Pa3Mn2Al3 [C2/m] by DFT-r2SCAN → bulk modulus B 103 GPa
AgGaO$_{2}$ (silver gallium oxide) [I$\bar{4}$2d, no. 122] by DFT-r2SCAN → magnetic moment 0.0 μB/atom
CaMnFeGe2 [P4/nmm] by DFT-r2SCAN → V/N 18 Å^3/atom
LiAcN [P4/nmm, no. 129] by DFT-r2SCAN → V/N 21 Å^3/atom
Nb$_{2}$S [P4/nmm, no. 129] by DFT-r2SCAN → mass density 6.83 g cm⁻³, energy relative to competing phases 27 meV per atom, cohesive energy per atom 6.02 eV/atom, total density of states (TDOS) at E$_{F}$ 0.70 per eV per atom
NaGaTe2 [I4/mcm], (110) surface by r2SCAN+rVV10 (remark: about 1.6 eV more on a face of like energy) → electron affinity (semilocal DFT) 3.48 eV, semilocal ionization energy 3.95 eV
Ag2HgSiSe4 [I-42m], (103) surface by DFT-r2SCAN → surface formation energy 0.3 J/m^2
ZrSb [P2$_{1}$3, no. 198], (100) face by DFT-r2SCAN → surface formation energy 1.1 J/m^2
Mn$_{2}$Pt$_{5}$Ge [Pbam, no. 55], (201) face by DFT-r2SCAN → WF 5.0 eV
Cd$_{3}$TeS$_{2}$ [Fdd2, no. 43] by a calculation of effective masses (r2SCAN on HSE06's structure, without spin-orbit coupling) → electron DOS mass 0.13 m_0, hole DOS mass 0.96 m_0, average effective mass of holes 0.89 m_0, smallest splitting between the lowest and next conduction bands near the conduction band minimum 1.62 eV, smallest principal value of the conduction-band effective mass tensor 0.13 m_0, m*$_{e}$ along the heaviest axis 0.14 m_0
Nb$_{3}$Te$_{2}$ [I4/mmm, no. 139] by DFT-r2SCAN → bulk modulus B 50 GPa
Ca$_{2}$Pt$_{7}$GaP$_{3}$ [I$\bar{4}$m2, no. 119] by DFT-r2SCAN → bulk modulus B 165 GPa
Zr$_{2}$CoCuSn$_{2}$ [I$\bar{4}$2d, no. 122] by DFT-r2SCAN → heat of formation -0.5 eV/atom
low-temperature LaIr$_{2}$Si$_{2}$, (001) face, another cut by DFT-PBEsol → surface formation energy 1.6 J/m^2
GaSb (gallium antimonide) [P4/nmm, no. 129] by r2SCAN+rVV10 → heat of formation 0.0 eV/atom [experimental value: GaSb (F-43m): formation enthalpy = -41.8 kJ/mol, or -0.217 eV/atom (298 K)]
zircon-type yttrium orthovanadate by r2SCAN+U → shear modulus G 53 GPa, modulus of elasticity in tension 141 GPa [experimental value: Young's modulus = 133 GPa]
Er$_{3}$GaS$_{6}$ [Pnnm, no. 58], (110) face by DFT-r2SCAN (remark: perhaps lowered by a distortion) → surface formation energy 0.7 J/m^2
MgMnF$_{5}$ [P$\bar{1}$, no. 2] by r2SCAN+rVV10 → shear modulus G 38 GPa, modulus of elasticity in tension 95 GPa
Zr2TcCo [Fm-3m] by DFT-r2SCAN → maximum local magnetic moment 1.37 μB, μ$_{0M}$ 0.00 T, magnitude of the spin polarization at the Fermi level 0.00 %, magnetic energy difference ΔE = E$_{other}$ − E$_{FM}$ (lowest-energy other order) -62 meV per magnetic atom
MgSbF$_{5}$ [P2$_{1}$/c, no. 14] by DFT-r2SCAN → bulk modulus B 48 GPa
monoclinic niobium ditelluride [C2/m, no. 12] by r2SCAN+D4 → mass density 7.15 g cm⁻³, energy relative to competing phases -51 meV per atom, total density of states (TDOS) at E$_{F}$ 0.37 per eV per atom [experimental value: density = 7.6 g/cm³]
Mn$_{16}$O$_{31}$S [Fmm2, no. 42] by r2SCAN+U → calculated bandgap 0.0 eV
SrFeTeO$_{6}$ [C2, no. 5] by r2SCAN+rVV10 → shear modulus G 47 GPa, modulus of elasticity in tension 122 GPa
Hg$_{2}$Mo$_{2}$O$_{7}$ [P2/c, no. 13] by DFT-HSE06 → calculated E$_{g}$ (direct) 3.37 eV
CuBeGaSe$_{3}$ [Cm, no. 8], element: H by the filling of voids (a learned potential's choice of filling) → hydrogen atoms accommodated per host formula unit 2
UB$_{4}$ (uranium tetraboride) [P4/mbm, no. 127], (201) face by DFT-r2SCAN → WF 3.5 eV [experimental value: UB4 (P4/mbm): work function = 3.38 eV (298 K)]
FeAl$_{15}$Sn$_{8}$O$_{32}$ [P1, no. 1] by DFT-r2SCAN → calculated bandgap 2.2 eV
SiAs$_{4}$Te$_{7}$ [P$\bar{3}$m1, no. 164], (0001) face by band alignment in G0W0 (on r2SCAN's bands) → G0W0 ionization potential 4.97 eV, E$_{vac}$ − E$_{CBM}$ (G0W0, most stable face) 4.63 eV
Ce$_{2}$NiGa$_{12}$ [P4/nbm, no. 125] by DFT-r2SCAN → heat of formation -0.4 eV/atom
ScNi$_{3}$As$_{2}$ [C2/m, no. 12] by DFT (LDA) → magnetic moment 0.0 μB/atom
BiCd$_{2}$O$_{2}$(AsO$_{4}$) [Cmc2$_{1}$, no. 36] by DFT-r2SCAN → mass density 7.09 g cm⁻³, energy relative to competing phases -25 meV per atom, cohesive energy per atom 3.81 eV/atom
ZnV$_{2}$O$_{6}$ (zinc metavanadate) [Pbcn, no. 60] by r2SCAN+U → mass density 4.84 g cm⁻³, energy relative to competing phases 9 meV per atom [experimental value: ZnV2O6 (C2): density = 4350 kg/m³]